Calculated properties

compound; symmetry; functional; result; experiment
YNi4CuP3; Cmcm, no. 63; DFT (r2SCAN); magnetic moment 0.0 Bohr magnetons per atom; -
Ti3InN; Pm-3m; DFT (r2SCAN); "crystallographic density Dx 6.13 g cm⁻³; energy relative to competing phases 28 meV atom⁻¹; crystal binding energy relative to isolated atoms 5.22 eV atom⁻¹; N(EF) 0.42 per eV per atom"; density 6.15 g/cm³ (cubic, X-ray density)